Computed values

wurtzite AlN (space group P63mc), pair made of a substitutional oxygen impurity at the nitrogen site and a substitutional gallium impurity at the aluminum site, charge 0, spin 1/2, about Cs symmetry, nucleus: O with 3 Al at 1.81 to 1.83 Å, part of the defect, 2.51 Å from the atom with the most spin; r²SCAN on HSE06 geometries (remark: this charge is never the stable one); quadrupole coupling eQVzz/h of ¹⁷O 3.01 MHz; net spin on the atom (in its Voronoi cell) 0.153 electrons
shorted capacitor of wurtzite AlN (0001) on Pt(111) and under Ti-ended TiN(111), 8 cation planes thick, fcc Pt and rock-salt TiN strained to fit the film, abrupt single-domain model, at the bottom electrode; TASK on r²SCAN+rVV10 geometries (remark: the same calculation in r2SCAN+rVV10 missed its lab check; an electrode reconstructed; includes any change in the interface's bonding); change in the electron barrier on polarization switching (pointing away from the electrode minus toward it) -0.05 eV
Zn4SeS3 (space group P-43m), Ni on Zn's site, an ordered alloy, in the growth that favours it most, with chemical potentials relative to the elements of -0.14 eV for Ni and -1.1 eV for Zn; r²SCAN with HSE06 band edges (remark: not checked against measurements); formation energy with Fermi level at valence band top (charge +2) 0.96 eV; formation energy with Fermi level at valence band top (charge +1) 0.03 eV; formation energy with Fermi level at valence band top (charge 0) 0.46 eV; formation energy with Fermi level at valence band top (charge -1) 2.56 eV; formation energy with Fermi level at valence band top (charge -2) 6.09 eV; formation energy with Fermi level in mid gap 0.46 eV
In interstitial in a-Zn2SiO4, charge +3, mean over cells; r²SCAN+rVV10 on r²SCAN geometries (remark: not checked against measurements; a learned potential made the glass; a lower path may be missing); barrier to migrate 10 Å from its lowest site 3.07 eV
A-type La2O3, substitutional vanadium impurity at the lanthanum site, charge 0, spin 1, about C3v symmetry, nucleus: V with 4 O at 1.91 to 1.97 Å, part of the defect and with the most spin; DD-PBE0 on HSE06 geometries; net spin on the atom (in its Voronoi cell) 1.857 electrons
zinc-blende GaAs, tungsten interstitial, charge +3, spin 3/2, about Td symmetry, nucleus: Ga with 4 As at 2.44 to 2.47 Å, 6.23 Å from the atom with the most spin, mean of 12 alike; HSE06; net spin on the atom (in its Voronoi cell) 0.001 electrons; net p spin on the atom (in its PAW sphere) 0.001 electrons
initial complex formed by MoF5 and SiHCl3 en route to Mo(SiCl3)F4 and HF via gas-phase silylation, doublet; ωB97X-D3(BJ); H-F distance (bond that the reaction forms) 2.63 Å; H-F Mayer bond order (bond that the reaction forms) 0.00
ligand-exchange pathway from SiHF3 + SiH4 to SiH2F2 + SiH3F in the gas phase; ωB97X-D3(BJ); reaction entropy at 298 K and 1 bar 18.3 J/(mol K); zero-point contribution to the reaction enthalpy 3.1 kJ/mol